Computed values

C₁₂H₁₈MoS₆ (P1̄, no. 2) / r²SCAN+rVV10 / avg. Bader charge (Mo) 1.45 e / avg. Bader charge (C) -0.11 e / avg. Bader charge (H) 0.04 e / avg. Bader charge (S) -0.14 e
SrTc₂F₁₁ (I4/mcm, no. 140) / r2SCAN / avg. Bader charge (Sr) 1.79 e / avg. Bader charge (Tc) 2.59 e / avg. Bader charge (F) -0.63 e
Mn₂FeZn (P4mm, no. 99) / r2SCAN / avg. Bader charge (Mn) 0.16 e / avg. Bader charge (Fe) -0.06 e / avg. Bader charge (Zn) -0.27 e
BaCu₉Si₄ (I4/mcm, no. 140) / r2SCAN / avg. Bader charge (Ba) 1.22 e / avg. Bader charge (Cu) -0.09 e / avg. Bader charge (Si) -0.10 e